Relaxed structures from a DFT study of a free-standing (001) film of 3 cation layers cut from polar orthorhombic (Pca21) HfO2; polar axis c, with 1 × (OH⁻ added on the positive face and H⁺ added on the negative face) per 26 Å² cell

They can include metastable forms, forms that only their symmetry keeps from distorting, and reference structures, such as a clean host or a free molecule. Many lattices were held, and may come from another functional. Learned potentials proposed many of the starting structures, and made any amorphous part.

A film (2 H, 6 Hf and 13 O atoms), relaxed in r2SCAN+rVV10:
21
Lattice="5.0147 0 0 0 5.2247 0 0 0 22.1" pbc="T T F"
H 1.41 2.038 6.992
O 2.123 1.37 7.107
O 0.289 3.306 7.734
O 4.351 0.511 8.342
Hf 3.663 2.348 8.401
Hf 1.164 5.063 8.422
O 2.649 3.879 9.361
O 2.132 1.293 9.623
O 4.477 2.082 10.352
O 0.459 4.582 10.363
Hf 3.668 0.177 10.718
Hf 1.274 2.767 10.93
O 2.359 1.312 12.014
O 2.779 3.944 11.979
O 4.753 0.674 12.727
O 0.456 3.24 12.88
Hf 3.601 2.332 13.319
Hf 1.538 5.08 13.287
O 2.519 1.097 14.488
O 2.787 3.783 14.598
H 3.19 4.496 15.108
